Computed values

Compound  System  Functional  Remark  Result
a-SiO2 with a surface OH coverage of 4.1 per nm²  reaction O-H* + Ru(tmm)(CO)3 → O-Ru(CO)3(tmm·H)* (Ru(tmm)(CO)3 = tricarbonyl(trimethylenemethane)ruthenium) at a full inhibitor layer of butylphosphonic acid (bound by BuPO3H2 + OH* → PC4H10O3* + H2O; 3.4 per nm²), surface cell area 1.45 nm²  HSE06-D3(BJ)//r2SCAN+rVV10  not checked against measurements; a structure isn't fully relaxed; from a constrained structure, not a true saddle; one patch of a glass that a learned potential made; the slab has a lower form  ΔETS (vs. separated reactants) 3.29 eV; surface reaction barrier starting from the adsorbed state 4.04 eV; ΔE‡ shift of the TS level by the inhibitor (inhibited − uninhibited, best site on each) 3.17 eV
clean ruthenium (0001) surface  reaction Ru(tmm)(CO)3 → Ru(tmm)(CO)2* + CO* (Ru(tmm)(CO)3 = tricarbonyl(trimethylenemethane)ruthenium) at a full inhibitor layer of benzotriazole (bound by benzotriazole → C6H5N3*; 1.9 per nm²), surface cell area 1.57 nm²  optB88-vdW//r2SCAN+rVV10  not checked against measurements; from a constrained structure, not a true saddle; the inhibitors move aside, over an unknown barrier  ΔETS (vs. separated reactants) -1.88 eV; ΔE‡ shift of the TS level by the inhibitor (inhibited − uninhibited, best site on each) 1.27 eV